With G0W0 from r2SCAN, we obtain for CaRhIn4 (Pmma, #51) an excited-electron lifetime at 2 eV from one-shot GW of 14.0 fs, an inelastic mean free path of electrons at 2 eV from one-shot GW of 7.9 nm, an inelastic mean free path of electrons at 5 eV from one-shot GW of 1.0 nm, a quasihole lifetime at 2 eV from one-shot GW of 8.9 fs and a hole λ_inel (2 eV, G₀W₀) of 2.0 nm. With G0W0 from r2SCAN, we obtain for BaAg (Pnma) an excited-electron lifetime at 2 eV from one-shot GW of 2.29 fs, an inelastic mean free path of electrons at 2 eV from one-shot GW of 1.0 nm, an inelastic mean free path of electrons at 5 eV from one-shot GW of 0.3 nm, a quasihole lifetime at 2 eV from one-shot GW of 3.0 fs and a hole λ_inel (2 eV, G₀W₀) of 1.0 nm. With G0W0 from r2SCAN, we obtain for AuPb3 (Pm-3m, #221) an excited-electron lifetime at 2 eV from one-shot GW of 9.9 fs, an inelastic mean free path of electrons at 2 eV from one-shot GW of 9.2 nm, an inelastic mean free path of electrons at 5 eV from one-shot GW of 1.95 nm, a quasihole lifetime at 2 eV from one-shot GW of 10.7 fs and a hole λ_inel (2 eV, G₀W₀) of 9.7 nm. With G0W0 from r2SCAN, we obtain for Hf2Si (I4/mcm, #140) an excited-electron lifetime at 2 eV from one-shot GW of 8.1 fs, an inelastic mean free path of electrons at 2 eV from one-shot GW of 3.4 nm, an inelastic mean free path of electrons at 5 eV from one-shot GW of 0.8 nm, a quasihole lifetime at 2 eV from one-shot GW of 4.7 fs and a hole λ_inel (2 eV, G₀W₀) of 1.9 nm. With G0W0 from r2SCAN, we obtain for SrHf3N4 (P63/mmc) an excited-electron lifetime at 2 eV from one-shot GW of 6.0 fs, an inelastic mean free path of electrons at 2 eV from one-shot GW of 3.8 nm, an inelastic mean free path of electrons at 5 eV from one-shot GW of 0.7 nm, a quasihole lifetime at 2 eV from one-shot GW of 4.9 fs and a hole λ_inel (2 eV, G₀W₀) of 2.3 nm. Calculations on TiAl4C4 (P-3m1) with G0W0 from r2SCAN yield an excited-electron lifetime at 2 eV from one-shot GW of 3.6 fs, an inelastic mean free path of electrons at 2 eV from one-shot GW of 0.4 nm, an inelastic mean free path of electrons at 5 eV from one-shot GW of 1.5 nm, a quasihole lifetime at 2 eV from one-shot GW of 3.7 fs and a hole λ_inel (2 eV, G₀W₀) of 1.6 nm. With G0W0 from r2SCAN, we obtain for Pd2AsTe (P-6m2, #187) an excited-electron lifetime at 2 eV from one-shot GW of 4.9 fs, an inelastic mean free path of electrons at 2 eV from one-shot GW of 2.9 nm, an inelastic mean free path of electrons at 5 eV from one-shot GW of 2.4 nm, a quasihole lifetime at 2 eV from one-shot GW of 7.8 fs and a hole λ_inel (2 eV, G₀W₀) of 2.9 nm. Calculations on RuB4 (Pmmn, #59) with G0W0 from r2SCAN yield an excited-electron lifetime at 2 eV from one-shot GW of 11.0 fs, an inelastic mean free path of electrons at 2 eV from one-shot GW of 6.4 nm, an inelastic mean free path of electrons at 5 eV from one-shot GW of 2.4 nm, a quasihole lifetime at 2 eV from one-shot GW of 14.2 fs and a hole λ_inel (2 eV, G₀W₀) of 5.0 nm.